{"compound": "Sb₄Se₃", "space_group": "R3̄m", "system": "+2% [11̄00] uniaxial strain", "method": "rVV10", "cell volume per atom [Å³ per atom]": 29.8}
{"compound": "CuSc₂InN", "space_group": "P4/mmm", "method": "HSE06", "cell volume per atom [Å³ per atom]": 16.2}